Compound; Symmetry; Case; Method; Remark; Result
tetragonal In4NP2As; P-4m2; -; DFT (LDA); -; mean atomic volume 22.7 Å³ per atom
cubic MgS2; Pa-3; -; r2SCAN+D3(BJ)-ATM; -; static dielectric constant ε0 8.4
orthorhombic AlGa2InAs4; Amm2; -1% [100] uniaxial strain; DFT (LDA); doubtful: the gap is so narrow that the bands may be crossed or inverted; computed direct band gap 0.092 eV
monoclinic Ca2LiNaSbP; Pm; -; DFT-PBEsol; -; mean atomic volume 27.0 Å³ per atom
TiNbNi; I4mm; -; DFT-HSE06; -; "electronic density of states near the Fermi level (within about 0.2 eV) 0.403 states/eV per atom; average Fermi velocity 4.465 10⁵ m/s"
tetragonal Mo2ZrN3; P4/nmm; -; r2SCAN+SOC; -; mean atomic volume 10.7 Å³ per atom
rhombohedral NiFeF6; R-3; -; DFT-r2SCAN; "doubtful: the run may have ended in a false, metastable or unconverged electronic or spin state; without LO-TO splitting"; highest Γ-point phonon frequency 518 cm^-1
monoclinic WMoTa10; C2/m; under biaxial strain of +0.75% in the (001) plane; DFT-PBEsol; -; "electronic density of states near the Fermi level (within about 0.4 eV) 1.129 states/eV per atom; elastic strain energy 1.828 meV atom⁻¹; average in-plane stress (tensile positive) 2.030 GPa"